1. CaPdO3 (No. 74): r²SCAN shifted to the HSE06 gap refractive index at 589 nm (along a) 4.33, refractive index at 589 nm (along b) 4.35, refractive index at 589 nm (along c) 4.95
2. BiGaSeO6 (No. 163): HSE06 computed least direct gap 3.53 eV, computed band gap with spin-orbit coupling 2.72 eV, computed least direct gap with spin-orbit coupling 2.93 eV